| compound | space group | theory | bulk modulus [GPa] |
|---|---|---|---|
| Zn₃Rb₂SiAs₄ | C222, #21 | r2SCAN+rVV10 | 36 |
| FeSi-type CrSi | - | PBEsol | 221 |
| Zr₃SbN | Cmcm, #63 | r2SCAN | 150 |
| Zn₂Ge₃O₈ | C2/m, #12 | r2SCAN | 165 |
| FeAlO3 | R-3 | r2SCAN+U | 233 |
| Ti₄C₃N | R3̄m, #166 | r2SCAN | 271 |
| TaTi₃C | C2/m, #12 | r2SCAN | 162 |
| Be₂ZnS₃ | Fdd2, #43 | r2SCAN+rVV10 | 92 |